Calculated properties

Compound	Symmetry	System	Method	Remark	Result
GaAlN2	P3m1	temperature: 300	r2SCAN	-	lattice contribution to the thermal conductivity at room temperature, maximized over direction (Boltzmann equation, r2SCAN functional) 213.18 W/(m·K); average lattice thermal conductivity κL at room temperature without isotope scattering (Boltzmann transport equation, r2SCAN) 199.84 W/(m·K); r2SCAN BTE 4ph share of heat-carrying phonon scattering at room temperature 2.6 %; mean free path above which phonons carry half of the heat at room temperature (Boltzmann transport, r²SCAN) 526.7 nm; r2SCAN phonon thermal conductivity in the a direction at room temperature from Boltzmann transport theory 213.18 W/(m·K); lattice thermal conductivity along the b axis at room temperature (BTE, r2SCAN) 213.18 W/(m·K)
Eu2SiO4	P21/c	temperature: 300	r2SCAN	without scattering by spins	lattice contribution to the thermal conductivity at room temperature, maximized over direction (Boltzmann equation, r2SCAN functional) 2.03 W/(m·K); average lattice thermal conductivity κL at room temperature without isotope scattering (Boltzmann transport equation, r2SCAN) 1.67 W/(m·K); r2SCAN phonon thermal conductivity in the a direction at room temperature from Boltzmann transport theory 1.48 W/(m·K); lattice thermal conductivity along the b axis at room temperature (BTE, r2SCAN) 2.03 W/(m·K); lattice thermal conductivity along [001] at room temperature obtained by solving the BTE with r2SCAN force constants 1.47 W/(m·K)